r2SCAN+SOC predicts that B1 LuSe has a density of states within about 0.4 eV of the Fermi level of 0.431 states/eV per atom. GGA-PBEsol predicts that Al5InAs6 in P-31m (-3% uniaxial deformation along [1-100]) has a density of states within about 0.4 eV of the Fermi level of 0.296 states/eV per atom, an energy relative to the unstrained cell of 3.564 meV/atom and a uniaxial stress, positive in tension of -2.044 GPa. WC predicts that L10 PdCu in P4/mmm (remark: doubtful) has a density of states within about 0.4 eV of the Fermi level of 1.129 states/eV per atom. r²SCAN gives ZrAuGe in P-6m2 a density of states within about 0.4 eV of the Fermi level of 0.452 states/eV per atom and a highest zone-centre vibration of the computed cell of 211.1 cm⁻¹. r²SCAN predicts that Nb5Cr in Cmmm has a density of states within about 0.4 eV of the Fermi level of 1.204 states/eV per atom and a highest zone-centre vibration of the computed cell of 244.9 cm⁻¹. r²SCAN predicts that VW2MoSi8 in Pmmm has a density of states within about 0.4 eV of the Fermi level of 0.242 states/eV per atom. GGA-PBEsol predicts that Ga2Al3O8 in C2/m (ε_biax = -1% in the (010) plane) has a density of states within about 0.4 eV of the Fermi level of 0.369 states/eV per atom, an energy relative to the unstrained cell of 2.040 meV/atom and a mean in-plane stress, positive in tension of -3.512 GPa. r2SCAN+SOC gives Ta3NbAu6 in Amm2 a density of states within about 0.4 eV of the Fermi level of 0.627 states/eV per atom. LDA gives HfTaSi2O7 in C2 a density of states within about 0.4 eV of the Fermi level of 0.264 states/eV per atom. BLYP gives WGe5C6 in C222 (with the lattice vectors of WSi5C6) a density of states within about 0.4 eV of the Fermi level of 0.313 states/eV per atom. r2SCAN+D3(BJ) predicts that AgC2SeSO6F6 in P1 has a density of states within about 0.4 eV of the Fermi level of 0.143 states/eV per atom, a highest zone-centre vibration of the computed cell of 1266 cm⁻¹ and an energy of mixing from AgC2S2O6F6 and AgC2Se2O6F6 in the P-1 structure of -0.550 meV/atom. rVV10 gives BaMg2AuAg in Fmm2 a density of states within about 0.4 eV of the Fermi level of 0.524 states/eV per atom. r2SCAN+D3(BJ)-ATM predicts that HfSc3Ta4Ga4 in I4mm has a density of states within about 0.4 eV of the Fermi level of 0.643 states/eV per atom. SG4 gives Ga3NSb2 in F222 a density of states within about 0.4 eV of the Fermi level of 0.293 states/eV per atom. r²SCAN predicts that MoCo4Rh2Ga in P4/mmm has a density of states within about 0.4 eV of the Fermi level of 0.964 states/eV per atom, a highest zone-centre vibration of the computed cell of 262.3 cm⁻¹ and an energy of mixing from MoRh6Ga and MoCo6Ga in the P4/mmm structure of 32.98 meV/atom. GGA-PBEsol gives V3Zn6Al2Ga in C2/m a density of states within about 0.4 eV of the Fermi level of 0.407 states/eV per atom, a shear modulus (Hill average) of 87.64 GPa, a Young's modulus (Hill average) of 216.1 GPa, a highest zone-centre vibration of the computed cell of 354.4 cm⁻¹, an energy of mixing from VZn2Ga and VZn2Al in the P4/mmm structure of 0.694 meV/atom and a Poisson's ratio (Hill average) of 0.233. MS0 gives CuNi3 in Fmmm a density of states within about 0.4 eV of the Fermi level of 0.745 states/eV per atom, a spin polarisation near the Fermi level of -58.59 % and a largest spin moment on one atom of 0.780 μB. GGA-PBEsol predicts that RuTaO4 in I4_1md has a density of states within about 0.4 eV of the Fermi level of 0.368 states/eV per atom, a spin polarisation near the Fermi level of -0.78 % and a largest spin moment on one atom of 0.416 μB. LDA predicts that AgCu2AsTe4 in Pmn2_1 has a density of states within about 0.4 eV of the Fermi level of 0.417 states/eV per atom. HSE06+D3(BJ) predicts that Hf4S2Se5Te in P3m1 has a density of states within about 0.4 eV of the Fermi level of 0.128 states/eV per atom. LDA predicts that Ta5MoN6 in Imm2 has a density of states within about 0.4 eV of the Fermi level of 0.294 states/eV per atom. rMS-RPBEl gives Ni6In5Sn in R32 (shear strain of +0.75% between the [0001] and [1-100] directions) a density of states within about 0.4 eV of the Fermi level of 0.524 states/eV per atom. r²SCAN predicts that Ni2AuSn in I4/mmm has a density of states within about 0.4 eV of the Fermi level of 0.543 states/eV per atom. r²SCAN gives Mg3Hf3NiPd5 in Cmm2 a density of states within about 0.4 eV of the Fermi level of 0.532 states/eV per atom, a highest zone-centre vibration of the computed cell of 265.6 cm⁻¹ and an energy of mixing from MgHfPd2 and MgHfNi2 in the P4/mmm structure of 1.544 meV/atom.